DFT results

bare cubic TaN(100), distorted, reaction C4H10O3P* + H2O → BuPO3H2 + OH* at a full inhibitor layer of butylphosphonic acid (bound by BuPO3H2 → PC4H10O3* + ½ H2; 5.2 per nm²), 1.54 nm² cell, gas at 10 Pa by transition-state theory on rev-vdW-DF2//r2SCAN+rVV10 (remark: r2SCAN+rVV10 missed its lab check on layers' densities and losses; other bonds change too; the ideal slab's distortion is peculiar to this cell; the reference surface relaxed to a lower form) => log10 of the reverse rate constant in s⁻¹ (250 °C) 10.8
clean W(110) surface, triisobutylaluminium adsorbed on a full inhibitor layer of (dimethylamino)trimethylsilane (bound by SiMe3(NMe2) → SiC5H14N* + ½ H2; 2.0 per nm²), less one molecule per cell,, slab cell with a surface area of 1.48 nm² by rev-vdW-DF2//r2SCAN+rVV10 (remark: not checked against measurements) => molecular adsorption energy (negative if bound) -1.67 eV
clean Mo(110) surface, reaction MoF6 → MoF4* + F* + F* at a full inhibitor layer of bis(dimethylamino)dimethylsilane (bound by SiMe2(NMe2)2 → SiC6H17N2* + ½ H2; 2.0 per nm²), 1.54 nm² surface unit cell, gas-phase pressure of 10 Pa by transition-state theory on rev-vdW-DF2//r2SCAN+rVV10 (remark: not checked against measurements; an upper limit; its electronic state is in doubt; the adsorbed precursor is ionized, so this holds only at about one per cell; the inhibitors move aside, over an unknown barrier; with estimated vibrations) => log10 of the net rate per site in s⁻¹, ignoring competing reactions (250 °C) 4.2, log10 of the net rate per site in s⁻¹, ignoring competing reactions (400 °C) 4.1, log10 of the net rate per site in s⁻¹, ignoring competing reactions (550 °C) 4.1
Si0.5Ge0.5(100)-(2×1) slab with one H adsorbed on each atom of the surface dimers, reaction Si-H* + SiH3Cl → Si-SiH3* + HCl, slab cell with a surface area of 1.22 nm² by r2SCAN+rVV10 (remark: not checked against measurements; one random arrangement of the alloy) => reaction energy (from the separated reactants to the adsorbed products) 0.49 eV, reaction energy (from the separated reactants to the separated products) 0.62 eV, desorption energy of the gaseous product 0.13 eV
clean Ru(0001) surface, reaction [C5H6O2]H* + CoCp2 → [C5H6O2]Co(C5H5)* + CpH (CoCp2 = bis(cyclopentadienyl)cobalt) at a full inhibitor layer of acetylacetone (enol) (bound by Hacac → C5H7O2* + ½ H2; 2.5 per nm²), slab cell with a surface area of 1.57 nm² by r2SCAN+rVV10 (remark: not checked against measurements) => transition-state energy (relative to the separated reactants) 1.12 eV, activation barrier (from the adsorbed state) 2.01 eV, reaction energy (from the separated reactants to the adsorbed products) 0.13 eV, reaction energy (from the separated reactants to the separated products) 0.64 eV
a-SiO2 with a surface OH coverage of 4.1 per nm², reaction Mo(MeCp)(CO)2(NO) → Mo(MeCp)(CO)(NO)* + CO (Mo(MeCp)(CO)2(NO) = dicarbonyl(methylcyclopentadienyl)(nitrosyl)molybdenum) at a full inhibitor layer of (dimethylamino)trimethylsilane (bound by SiMe3(NMe2) + H* → SiC3H9* + C2H7N; 2.8 per nm²), less one molecule per cell,, 1.45 nm² surface unit cell, gas-phase pressure of 10 Pa by transition-state theory on HSE06-D3(BJ)//r2SCAN+rVV10 (remark: not checked against measurements; an unconfirmed saddle; one patch of a glass that a learned potential made; the slab has a lower form; with estimated vibrations) => log10 of the rate constant of the reaction from the adsorbed state in s⁻¹ (250 °C) -5.6
TiN (100), bare, SiH3(NSi2H6) adsorbed on a full inhibitor layer of aniline (bound by aniline → C6H6N* + ½ H2; 4.5 per nm²), slab cell with a surface area of 1.78 nm² by optB88-vdW//r2SCAN+rVV10 (remark: not checked against measurements; its electronic state is in doubt) => molecular adsorption energy (negative if bound) -0.47 eV
aminated monoclinic HfO2(001), with 3.8 bridging NH2 and 3.8 bridging OH per nm², reaction [C4H9S]* + HfCl4 → Cl* + [C4H9S]HfCl3 at a full inhibitor layer of butanethiol (bound by BuSH + NH2* → C4H9S* + NH3; 3.8 per nm²), less one molecule per cell,, 1.06 nm² cell by rev-vdW-DF2//r2SCAN+rVV10 (remark: not checked against measurements; the slab has a lower form) => reaction energy (from the separated reactants to the separated products) 0.57 eV
clean Ta(110) surface, reaction Ru(tmm)(CO)3 → C7H5O3Ru* + H* (by C-H scission; Ru(tmm)(CO)3 = tricarbonyl(trimethylenemethane)ruthenium), slab cell with a surface area of 1.23 nm² by rev-vdW-DF2//r2SCAN+rVV10 (remark: not checked against measurements) => reaction energy (from the separated reactants to the adsorbed products) -7.60 eV
clean Cu(111) surface, bis(ethylcyclopentadienyl)ruthenium adsorbed on a full inhibitor layer of p-toluidine (bound by toluidine → C7H8N* + ½ H2; 4.0 per nm²), slab cell with a surface area of 1.48 nm² by r2SCAN+rVV10 => shortest distance from the molecule's C to an inhibitor's H 2.45 Å, height of the precursor's Ru above the undisturbed layer's top heavy atom 3.4 Å, net Bader charge of the adsorbed molecule 0.00 e
a-Al2O3 with a surface OH coverage of 7.2 per nm², MoO2Cl2 adsorbed on a full inhibitor layer of butylsilane (bound by SiH3(nBu) + H* → SiC4H11* + H2; 2.7 per nm²), slab cell with a surface area of 1.11 nm² by r2SCAN+rVV10 (remark: not checked against measurements; one patch of a glass that a learned potential made; the slab has a lower form) => molecular adsorption energy (negative if bound) -0.76 eV